DFT results

PET-OMat-S (machine-learned potential) gives inverse perovskite Sc3InN a bulk modulus of 104 GPa.

PET-OMAD-S (machine-learned potential) predicts that ordered GaP0.25As0.5Sb0.25 (Pmm2) has a bulk modulus of 62 GPa.

DFT-r2SCAN predicts that Ti4Al3Ru (Im-3m) (remark: doubtful: the cell is unstable against strain in DFT) has a bulk modulus of 138 GPa.

DFT-PBEsol predicts that ordered ZnS0.5Te0.5 (P3m1) has a bulk modulus of 60 GPa.

PET-OMat-S (machine-learned potential) gives Fe3Ni5Pt8 (Amm2) a bulk modulus of 195 GPa.

PET-OMat-S (machine-learned potential) gives CoSnSb2 (R3m) a bulk modulus of 48 GPa.

PET-OMat-S (machine-learned potential) gives Y2GaN3 (I4/mmm) (using the Y2InN3 cell parameters) a bulk modulus of 99 GPa.

MACE-MPA-0 (machine-learned potential) gives BAlP2 (P-4m2) a bulk modulus of 80 GPa.

MACE-MPA-0 (machine-learned potential) predicts that Pt3Pd2Ni2 (R3m) has a bulk modulus of 206 GPa.

DFT-PBEsol gives ordered Mg0.75Hg0.25Se0.5Te0.5 (Pmmm) a bulk modulus of 57 GPa.

PET-OMat-S (machine-learned potential) gives Ni2PAsS2 (P21) a bulk modulus of 106 GPa.

MACE-MPA-0 (machine-learned potential) gives LiLu4AlS8 (F-43m) a bulk modulus of 57 GPa.